Computed values

Q: What does PBEsol ΔSCF on r2SCAN+rVV10 geometries give for a surface Hf atom (bonded to 2 O and 5 F; 1.9 Å below the adsorbate-free surface's top heavy atom) beside intact adsorbed HfCl4 on amorphous HfO2 with 6.7 F per nm² (coverage 0.84 per nm²) (remark: its lab check passed, but had no case like this; one small patch, and a learned potential made the glass; the surface is metastable, as it has a lower form; its calibration, in a metal, may not carry over; a bond of the surface opens; less sure for a transition metal in a compound)?
A: The E_B(Hf 4f7/2) (adsorbate-free surface E_vac = 0, calibrated to one experimental line) is 23.05 eV.